First-principles data

DFT-LDA predicts that SnS-structured monolayer SnGeSeTe with Ge and Se uppermost and Sn and Te lowermost (diagonally polarized form, fully relaxed) (remark: not checked against measurements; the gap closes away from the polar form, so it's sensitive to the k-mesh) has a relative energy E_rel with the polar configuration as reference of 27.68 meV per 4-atom cell.
r2SCAN meta-GGA gives SnS-structured monolayer SnSiSeTe with Si and Te uppermost and Sn and Se lowermost (in a form that is relaxed from a start with the two planes slid opposite ways, and the metals close together between the chalcogens, on the polar form's lattice) (remark: not checked against measurements; the gap closes away from the polar form, so it's sensitive to the k-mesh) a relative energy E_rel with the polar configuration as reference of -277.59 meV per 4-atom cell.
HSE06 on r2SCAN+rVV10 geometries gives Janus monolayer Pb2SeTe of SnS type with Pb–Se in the top sublayer and Pb–Te in the bottom sublayer (paraelectric phase, on the ferroelectric lattice) (remark: not checked against measurements) a relative energy E_rel with the polar configuration as reference of 14.31 meV per 4-atom cell.
r2SCAN meta-GGA predicts that an SnS-type monolayer of PbSnSSe (Sn and Se above, Pb and S below) (in a form with the polar displacement along the diagonal, on its own relaxed lattice) (remark: not checked against measurements) has a relative energy E_rel with the polar configuration as reference of 4.48 meV per 4-atom cell.